Simulation summary

Ca2La3Ir2 (C2/m), (110) surface, 3.7 Å film / vdW-DF2 / calculated band gap 0.00 eV
Sr3Cu2O5 (Immm), (010) surface, 3.9 Å film / HSE06 / calculated band gap 0.38 eV
Ti3RhPt2 (P4/mmm) / HSE06 / calculated band gap 0.00 eV
TaMo10 (110) surface (C2/m), 8.3 Å film / rev-vdW-DF2 / calculated band gap 0.00 eV
Mo2S2SeTe (Cm), two-dimensional crystal, 1 layer / HSEsol / calculated band gap 1.90 eV
Zr4NiP (P4/mcc) / r2SCAN / calculated band gap 0.00 eV
Cu2Si (10-10) surface (P-62m), 15.9 Å film / r2SCAN / calculated band gap 0.00 eV
Zn3S2Te (Imm2), (010) surface, 11.9 Å film / HSE06 / calculated band gap 2.25 eV
NbW (001) surface (P4/nmm), 12.9 Å film / HSE06 / calculated band gap 0.00 eV
MoAl2 (001) surface (Cmcm), 5.5 Å film / HSE06 / calculated band gap 0.00 eV [experiment: bulk MoAl2 (phase not stated): band gap 0 eV (metallic, no gap)]
Tl2HgSiTe4 (001) surface (I-42m), 17.5 Å film / HSE06 / calculated band gap 0.00 eV
RuGa2 (001) surface (Fddd), 6.5 Å film / r²SCAN+D3(BJ)-ATM / calculated band gap 0.00 eV [experiment: bulk RuGa2 (Fddd): optical gap 0.85 eV (298 K)]
NbAu2 (10-10) surface (P6/mmm), 12.0 Å film / PBEsol / calculated band gap 0.00 eV
NbVSi (001) surface (Pnma), 11.8 Å film / HSE06 / calculated band gap 0.00 eV
MgSc5Pt4 (101) surface (P4/mmm), 9.8 Å film / HSE12s / calculated band gap 0.00 eV
Y2Pt4InGa (10-10) surface (P-3m1), 11.5 Å film / r2SCAN / calculated band gap 0.00 eV
LaFeAl4 (001) surface (Pmma), 13.8 Å film / HSE06 / calculated band gap 0.00 eV
PdAl4Si (110) surface (I41/amd), 4.2 Å film / HSE06 / calculated band gap 0.00 eV
Cd2Zn3S3Se2 (Imm2) / PBEsol / calculated band gap 1.06 eV
Pd4Cu3Al2 (10-10) surface (P-3m1), 10.9 Å film / HSE06 / calculated band gap 0.00 eV
MgCdZn2S4 (I-42m) / WC / calculated band gap 1.96 eV
TiVO4 (C2221), (110) surface, 4.6 Å film / r2SCAN / calculated band gap 0.65 eV
NiAuSnSb, (11-20) film, about 10 Å thick (on the ordered crystal's own axes), with In for the outermost Sn / HSEsol / calculated band gap 0.00 eV
YFBr2 (P63/mmc), two-dimensional crystal, 3 layers / HSE12s / calculated band gap 5.28 eV